Computed values

According to DFT-PBE, AuIn (space group P4/mmm) has a lowest zone-center optical phonon frequency (negative if imaginary) of 50.57 1/cm. According to DFT-PBEsol, cubic perovskite RbZnF3 (space group Pm-3m) (+1.5% shear strain between [110] and [001]) (remark: without LO-TO splitting) has a top zone-centre optical mode of 381 1/cm.